HfSi₂ (Cmcm), unsupported nanowire of diameter 0.92 nm with its axis along [100], made, 15 atoms per unit cell, composition Hf₅Si₁₀ | RPBE on rescaled r²SCAN geometries (remark: not checked against measurements; partly reconstructed from the ideal cut) | energy per atom relative to the bulk crystal at 0 K 0.718 eV per atom | excess energy normalized by the nominal surface area at 0 K 1.60 J/m²
Si₂Ta (P6₂22), unsupported nanowire of diameter 0.45 nm with its axis along [101̄0], made, 9 atoms per unit cell, composition Ta₃Si₆ | PBEsol on rescaled r²SCAN geometries (remark: not checked against measurements; partly reconstructed from the ideal cut) | energy per atom relative to the bulk crystal at 0 K 1.919 eV per atom | excess energy normalized by the nominal surface area at 0 K 2.39 J/m²